Simulation summary

- bilayer of WSSe (Se-W-S from the bottom) on MoSe2 midway between AbA BaB and AbA CbC stacking, anion positions in capital letters, lowest plane first, strained to remove the lattice mismatch: rev-vdW-DF2 (remark: not checked against measurements; sensitive to the choice of valence shells) E − E(AbA BaB) 26.66 meV per unit cell, vertical distance between the nearest atomic planes of adjacent layers 3.342 Å
- a bilayer of WSSe (Se-W-S from the bottom) on MoSSe (S-Mo-Se from the bottom) in AbA CbC stacking, sites lettered from the bottom, anions in capitals, strained to a common lattice: LDA (remark: not checked against measurements) E − E(AbA BaB) 41.11 meV per unit cell, vertical distance between the nearest atomic planes of adjacent layers 3.311 Å, potential step ΔV (upper minus lower vacuum) 54.5 mV, interlayer shear mode frequency in the rigid-layer approximation 8.7 cm^-1, interlayer breathing mode of rigid layers 24.6 cm^-1
- a bilayer of H-MoSTe (Te-Mo-S from the bottom) on WSe2 with its upper layer shifted 5/6 of the cell's long diagonal from AbA AcA stacking, sites lettered from the bottom, anions in capitals, strained to a common lattice, AbA BaB is at 1/3: r²SCAN+rVV10 (remark: not checked against measurements) E − E(AbA BaB) 54.12 meV per unit cell, vertical distance between the nearest atomic planes of adjacent layers 3.837 Å, potential step ΔV (upper minus lower vacuum) -1461.4 mV
- bilayer of H-WSTe (Te-W-S from the bottom) on WSe2 midway between AbA BaB and AbA CbC stacking, anion positions in capital letters, lowest plane first, strained to remove the lattice mismatch: HSE06-D3(BJ) on r²SCAN+rVV10 geometries (remark: not checked against measurements; sensitive to the layer spacing, which this method didn't relax) E − E(AbA BaB) 58.82 meV per unit cell